{"compound": "polar orthorhombic (Pca21) Hf0.5Zr0.5O2 with La on 6.25% of the cation sites and compensating vacancies on 1.56% of the O sites", "system": "(001) epitaxial film, -3% biaxial strain, alloy modeled by one Hf15Zr15La2O63 SQS", "method": "r2SCAN+rVV10", "average dynamical charge of La, Born (transverse) [e]": 4.35, "average dynamical charge of Hf, Born (transverse) [e]": 5.24, "average dynamical charge of Zr, Born (transverse) [e]": 5.30, "average dynamical charge of O, Born (transverse) [e]": -2.65}
{"compound": "β-silicon nitride", "system": "nitrogen self-interstitial (N_i), charge -2, spin 1/2, about C1 symmetry, nucleus: N with 3 Si at 1.70 to 1.86 Å, 2.07 Å from the atom with the most spin", "method": "HSE06", "remark": "this charge is never the stable one", "¹⁴N Fermi contact hyperfine constant [MHz]": 11.7, "¹⁴N anisotropic hyperfine constant b (A∥ = a + 2b) [MHz]": 19.5, "¹⁴N nuclear quadrupole coupling constant [MHz]": 0.48, "EFG asymmetry (Vxx − Vyy)/Vzz": 0.48, "Voronoi spin population of the atom [electrons]": 0.352, "Ns↑ − Ns↓ in the atom's PAW sphere [electrons]": 0.009}
{"compound": "amorphous In-Zn oxide (In:Zn = 1:2)", "system": "In atom (neighbours O at 2.06, 2.13, 2.18, 2.32 and 2.43 Å; nearest metal In at 3.18 Å; 6.34 Å from the defect) at an O vacancy (charge +1; the missing O was bonded to 1 In and 3 Zn; nearest metals Zn at 1.7 Å, In at 1.8 Å, Zn at 2.2 Å, Zn at 2.7 Å and In at 3.2 Å)", "method": "HSE06 on r2SCAN geometries", "remark": "not checked against measurements; a learned potential made the glass; it may ionize in a larger cell; this method's Ga and In couplings were 30 to 70% too small in two measured radicals; the isotropic part lacks core polarization; this form is never the stable one in HSE06", "¹¹⁵In isotropic hyperfine coupling constant [MHz]": 55.1, "principal ¹¹⁵In hyperfine coupling constant of least magnitude [MHz]": 54.8, "¹¹⁵In A-tensor principal value (middle by absolute value) [MHz]": 55.0, "¹¹⁵In hyperfine coupling tensor principal component (largest in magnitude) [MHz]": 55.5}
{"compound": "niobium phosphide (NbP)", "space_group": "I4_1md", "system": "unsupported nanowire of diameter 0.49 nm with its axis along [100], made, 4 atoms per unit cell, composition Nb2P2", "method": "PBEsol + non-self-consistent spin-orbit coupling on rescaled r2SCAN geometries", "Fermi-level density of states D(EF) after broadening (EF lying in the energy gap) [states/(eV atom)]": 0.356}
{"compound": "wurtzite ZnO with 2.08% of the anions replaced by Se", "system": "Zn48O47Se supercell, zero stress, monodomain", "method": "r2SCAN+rVV10", "remark": "not checked against measurements", "elastic constant C11 [GPa]": 207, "elastic constant C12 [GPa]": 130, "elastic constant C13 [GPa]": 115, "elastic constant C33 [GPa]": 219, "elastic constant C44 [GPa]": 36}
{"compound": "elementary step SiHF3* + * → SiF3* + H* on W(110)", "method": "optB88-vdW//rev-vdW-DF2", "remark": "not checked against measurements", "reaction energy at infinite separation of the adsorbed species [eV]": -1.51}
{"compound": "the reaction Rh(cyclo[C(CHCH3)CHCHCHCH])(chd)* → Rh(chd)* + cyclo[C(CHCH3)CHCHCHCH]* on Rh(111)", "system": "chd: 1,3-cyclohexadiene", "method": "harmonic transition-state theory on r2SCAN+rVV10//rev-vdW-DF2", "remark": "the same calculation in rev-vdW-DF2 missed its lab check on barriers; the barrier may be far too high, as the path may not begin at the reactant's lowest pose; the saddle is mainly another motion than the bond's breaking; the slab's lower magnetic state isn't used", "lg(k_fwd/s⁻¹) at 200 °C": 6.7, "lg(k_fwd/s⁻¹) at 300 °C": 7.8, "lg(k_fwd/s⁻¹) at 400 °C": 8.6, "log10 of the site-normalized backward rate constant in s⁻¹ at unit coverages, 300 °C": 3.7}
{"compound": "glassy SiO2", "system": "reaction Si-O + H2O → Si-OH + H-O of one molecule with one Si-O bond, at one 1.65 Å bond picked for a low product, with the attacked Si bonded to 4 O, and the leaving O to 2 Si at an angle of 157° to the bond, with the molecule beside it, before it reacts", "method": "r2SCAN+rVV10", "remark": "a learned potential made the glass", "Bader charge on the attacked Si atom [e]": 3.28, "AIM charge on the departing oxygen atom [e]": -1.63, "net Bader charge on the reacting molecule's O [e]": -1.36, "QTAIM charge of the transferred H atom [e]": 0.67}
{"compound": "Si(100)-(2×1), with one H on each dimer atom", "system": "etch step (*O)(*Si)(*SiH)SiF + HF(g) + H2O(g) → (*Si)(*SiH)SiF2···*OH + H2O(g) (HF adding across the Si-O back bond, with H2O as the proton's relay; O inserted in one of its back bonds), 1.18 nm² cell", "method": "r2SCAN+rVV10", "transition-state shift in the cell's outward dipole moment, referenced to the surface before the step [e Å]": 0.39, "Hirshfeld charge at the saddle point on the Si atom taking part in the reaction [e]": 0.31, "Hirshfeld charge at the saddle point on the F atom taking part in the reaction [e]": -0.20, "change in outward dipole moment per cell after the reaction step and removal of any gaseous product, relative to the surface before the step [e Å]": -0.04}
{"compound": "m-hafnium oxide", "system": "lead dopant on a hafnium site (Pb_Hf), chemical potentials referenced to the elemental phases", "method": "r2SCAN with HSE06 band edges", "remark": "not checked against measurements", "energy of defect formation with the Fermi level at the gap centre [eV]": 8.98, "most stable charge state with the Fermi level at midgap [e]": 0.00}
{"compound": "gaseous AlC9H19N2 in the saturated vapor over solid Al2(C7H13N2)2(Me)4 (C7H13N2 has SMILES CC(C)[N-]C1=NCCC1)", "system": "molecular crystal, SG P21/c, 2 f.u./primitive cell", "method": "r2SCAN+rVV10//rev-vdW-DF2", "remark": "the same calculation in rev-vdW-DF2 missed its lab check on differences between like compounds; melting and decomposition are ignored", "vapour-phase mole fraction at the temperature where the vapour pressure reaches 1 Torr": 1}
{"compound": "zinc-blende InAs", "space_group": "F-43m", "system": "Mg on In's site, charge -1, no free-carrier scattering, 1e20 defects/cm³, 300 K, relaxation-time approximation", "method": "PBEsol (partly with r2SCAN force constants) + T-matrix and Boltzmann transport", "remark": "the same calculation in r2SCAN missed its lab check on dopants that give free carriers; the defect's scattering is probably a little low; the change in the bonds probably reaches beyond the atoms calculated; the host's gap nearly or wholly closes in this functional", "frequency below which phonons contribute 50% of κL [THz]": 0.93, "phonon mean free path at 50% cumulative thermal conductivity [nm]": 320}
{"compound": "CHC adsorbed on Ni-terminated δ-Ni2Si(100) (axes b < a < c)", "system": "supercell area of 1.05 nm²", "method": "rev-vdW-DF2", "remark": "not checked against measurements; the surface itself rearranges; at best metastable in rev-vdW-DF2", "E_f per adsorbate at 11.5 nm⁻² (average, referenced to CH4(g) and H2(g)) [eV]": 4.12}
{"compound": "Mo adatom on free-standing graphene with a 21.8° tilt grain boundary of pentagon-heptagon pairs", "system": "at the site where it adsorbs", "method": "r2SCAN+rVV10", "Bader effective charge of Mo, positive for electron loss [e]": 0.55, "shortest Mo–C distance d_min [Å]": 2.28}
{"compound": "gas-phase ion-pair formation e⁻ + ZnEt(NHtBu) → Zn(NHtBu)⁻ + C2H5⁺ + e⁻", "method": "ωB97M-V//ωB97X-D3(BJ)", "remark": "not checked against measurements", "Eth (thermochemical, 0 K) [eV]": 9.70}
{"compound": "CF2 on the clean TiN(111) surface, Ti-terminated", "system": "not dissociated, surface concentration 1.08E14 cm-2", "method": "r2SCAN+rVV10", "remark": "the slab's magnetism is unchecked; the slab's magnetism is probably much exaggerated; at best metastable, as a reacted form is lower in r2SCAN+rVV10", "q_ads (Bader, net) [e]": -1.25, "work function change upon adsorption [eV]": -0.03, "absolute value of the Hirshfeld magnetic moment on the adsorbate [μ_B]": 0.14}
{"compound": "amorphous mixed oxide of indium, gallium and zinc in the atomic proportions 2:1:1", "system": "O atom (neighbours In at 2.05 Å (which has 4 O), Ga at 2.07 Å (5 O), In at 2.14 Å (5 O), In at 2.40 Å (6 O); 3.67 Å from the defect) at an O vacancy holding two H (charge 0; as two H on metals; the missing O was bonded to 4 In; nearest metals In at 1.9 Å, In at 2.4 Å, In at 2.6 Å, In at 3.5 Å and In at 3.6 Å)", "method": "r2SCAN", "remark": "such values missed their lab check; a learned potential made the glass; includes a lasting rearrangement of the glass", "¹⁷O quadrupolar coupling constant C_Q [MHz]": -2.59, "electric-field-gradient (EFG) asymmetry η": 0.63}
{"compound": "single Si atom adsorbed on the (001) surface (Hf/Si termination) of C49-structured HfSi2", "system": "unreconstructed surface", "method": "r2SCAN", "remark": "not checked against measurements; a lower path may exist; uses lower magnetic states in which it wasn't relaxed; this ideal face wouldn't be stable in equilibrium", "Vineyard prefactor for hopping across [100] [THz]": 44, "ν_imag at the saddle point (magnitude), across [100] [THz]": 2.7}
{"compound": "O2* → 2 O* on Al/Sc-terminated Al3Sc(111)", "method": "harmonic transition-state theory on rev-vdW-DF2", "remark": "this method missed its lab check on barriers; it probably has a faster way to split", "lg(k_fwd/s⁻¹) at 200 °C": 13.0, "lg(k_fwd/s⁻¹) at 300 °C": 13.0, "lg(k_fwd/s⁻¹) at 400 °C": 13.0, "log10 of the site-normalized backward rate constant in s⁻¹ at unit coverages, 300 °C": -34.7, "base-10 logarithm of the reactive sticking coefficient at 300 °C": 0.0}
{"compound": "GaN", "space_group": "P63mc", "system": "wurtzite structure, in shear on (10-11) along [-12-10], other stresses relaxed", "method": "PBEsol", "remark": "the same calculation in r2SCAN missed its lab check", "theoretical shear strength at the first true-stress peak [GPa]": 22.3}
{"compound": "weberite-type Ag2Te2O7", "system": "r²SCAN geometry, a < c < b setting", "method": "PBEsol + Boltzmann transport with a constant mean free path", "remark": "the same calculation in r2SCAN missed its lab check; it has a gap, or nearly one, in some functional, so may be no metal; so anisotropic that a polycrystal's value can lie far from the mean", "ordinary Hall effect (OHE) coefficient in a weak a-axis magnetic field at 295 K (negative for electrons) [×10⁻¹⁰ m³/C]": -16.0, "low-field Hall coefficient R0 for H ∥ b at T = 295 K [×10⁻¹⁰ m³/C]": 3.02, "low-field ordinary Hall coeff. (295 K, B ∥ c, n-type negative) [×10⁻¹⁰ m³/C]": -35.0, "directional mean of the ordinary Hall coefficient for ωcτ ≪ 1 at 295 K (RH < 0 for electrons) [×10⁻¹⁰ m³/C]": -16.0}
{"compound": "ionizing electron–GaCl3(AsH3) collision producing GaCl3 + AsH3⁺ + 2e in the gas phase", "method": "r2SCAN-D4//ωB97X-D3(BJ)", "remark": "not checked against measurements", "Eth (thermochemical, 0 K) [eV]": 10.28}
{"compound": "HCOOH* dissociation to HCOO* and H* on the Ru(0001) surface with 1.9 preadsorbed EtCp ligands per nm²", "system": "supercell area of 1.59 nm²", "method": "harmonic transition-state theory on optB88-vdW//rev-vdW-DF2", "remark": "the same calculation in rev-vdW-DF2 missed its lab check on clean surfaces' barriers", "lg(k_fwd/s⁻¹) at 200 °C": 13.0, "lg(k_fwd/s⁻¹) at 300 °C": 13.1, "lg(k_fwd/s⁻¹) at 400 °C": 13.1, "log10 of the site-normalized backward rate constant in s⁻¹ at unit coverages, 300 °C": 1.9}
{"compound": "gas-phase reaction Si(CH3)3(NHSi(CH3)3) + B(OH)(OSiH3)2 → Si(CH3)3(OB(OSiH3)2) + Si(CH3)3(NH2)", "system": "second reactant: a molecular model of boron's hydroxyl; surface modeled: silica", "method": "transition-state theory with Eckart tunneling on r2SCAN-D4//ωB97X-D3(BJ)", "remark": "not checked against measurements", "log10 of the high-pressure-limit rate constant (cm³ molecule⁻¹ s⁻¹) at 100 °C": -27.0, "log10 of the high-pressure-limit rate constant (cm³ molecule⁻¹ s⁻¹) at 200 °C": -24.9, "log10 of the high-pressure-limit rate constant (cm³ molecule⁻¹ s⁻¹) at 300 °C": -23.5, "log10 of the high-pressure-limit rate constant (cm³ molecule⁻¹ s⁻¹) at 400 °C": -22.5}